With DFT (r2SCAN), we obtain for the (001) surface of CoNi2Se4 (space group C2/m) (10.6 Å film) a surface formation energy of 0.98 J m-2. With SOGGA, we obtain for the (110) Nb5Mo surface (space group P4/mmm) (thickness t = 6.9 Å) (remark: doubtful: it includes the strain energy of another functional's geometry) a surface formation energy of 2.67 J m-2. With DFT (r2SCAN), we obtain for the (101) Ta4Pt5Zn surface (space group P4/mmm) (thickness t = 5.6 Å) a surface formation energy of 2.48 J m-2. Calculations on the (100) YRh2Zn2 surface (space group P4/mbm) (thickness t = 7.2 Å) with HSE12 (remark: doubtful: it includes the strain energy of another functional's geometry) yield a surface formation energy of 1.70 J m-2. With DFT-PBEsol, we obtain for the (10-10) ScHf2N3 surface (space group P-3m1) (thickness t = 5.5 Å) a surface formation energy of 3.31 J m-2. Calculations on the (010) Fe2Co2Al7 surface (space group C2/m) (thickness t = 3.7 Å) with DFT-PBEsol yield a surface formation energy of 2.34 J m-2. Calculations on the (100) In3AsS2 surface (space group Immm) (thickness t = 7.9 Å) with DFT (LDA) (remark: doubtful: it includes the strain energy of another functional's geometry) yield a surface formation energy of 0.58 J m-2. With DFT (LDA), we obtain for the (010) Ge2Si2C surface (space group Cm) (thickness t = 3.6 Å) (remark: doubtful: it includes the strain energy of another functional's geometry) a surface formation energy of 1.05 J m-2. Calculations on the (001) RuAl12 surface (space group Im-3) (thickness t = 7.5 Å) with PET-OMat-S (machine-learned potential) yield a surface formation energy of 1.01 J m-2. With MACE-MPA-0 (machine-learned potential), we obtain for the (001) surface of AuAg (space group Imma) (10.1 Å film) a surface formation energy of 0.83 J m-2. With DFT (LDA), we obtain for the (100) Cs2PbCl2At2 surface (space group I4/mmm) (thickness t = 5.7 Å) (remark: doubtful: it includes the strain energy of another functional's geometry) a surface formation energy of 0.17 J m-2. With PET-OMat-S (machine-learned potential), we obtain for the (110) surface of Pt3Sn2 (space group Pnma) (8.9 Å film) a surface formation energy of 0.90 J m-2.